Computed values

crystal  space group  case  functional  length of lattice vector a [Å]  density [g/cc]  mean nearest-neighbor separation [Å]  shortest In–neighbor distance in the first coordination shell [Å]  maximum first-shell In–neighbour separation r_max [Å]  strain perpendicular to the (111) plane [%]  expt.
Ca3In  Fm-3m  -0.75% biaxial strain in the (111) plane  GGA-PBEsol  7.896  3.172  3.410  3.408  3.451  0.236  unstrained Ca3In (Fe3Al type (D0_3), Fm-3m): a = 7.86 Å